Simulation summary

[HSE06] Ga₃PdLa₃Ge₂ [P6̄2m, no. 189], (101̄0) facet, 12.5 Å thick: density of states N(E) averaged over approximately EF ± 0.2 eV = 0.369 states/eV per atom
[AM05] Cu3Al5 [C2/m]: density of states N(E) averaged over approximately EF ± 0.2 eV = 0.324 states/eV per atom
[vdW-DF2] Ca₅Sr₄Ba₄ [I4/m, no. 87], (100) facet, 7.4 Å thick: density of states N(E) averaged over approximately EF ± 0.2 eV = 1.460 states/eV per atom
[r2SCAN] LaNi3Zn2 [Cmcm], (110) surface, 6.1 Å film: density of states N(E) averaged over approximately EF ± 0.2 eV = 0.661 states/eV per atom